According to r²SCAN+rVV10, trigonal Bi3Mg2Br4 (space group P3) (remark: with spin-orbit coupling) has an energy above competing phases of 42 meV/atom.